{"compound": "Ga₂O₃ (amorphous)", "system": "Ga atom (bonded to 5 O at 1.88 to 2.05 Å) (the higher in coupling of 2 such), pristine, quenched model 3", "method": "r²SCAN with semicore states", "remark": "such values missed their lab check; a learned potential made the glass", "quadrupole coupling C_Q of ⁷¹Ga [MHz]": 9.4}
{"compound": "InGaZnO₄ (amorphous)", "system": "Ga atom (bonded to 4 O; 2.75 Å from the defect) at an O vacancy holding two H (charge 0; as two H on metals; the missing O was bonded to 1 In, 1 Ga and 1 Zn; nearest metals Ga at 1.9 Å, Zn at 2.3 Å, In at 2.5 Å, Ga at 2.8 Å and Ga at 3.1 Å)", "method": "HSE06 on r²SCAN geometries", "remark": "such values missed their lab check; a learned potential made the glass; includes a lasting rearrangement of the glass", "quadrupole coupling C_Q of ⁷¹Ga [MHz]": -18.0}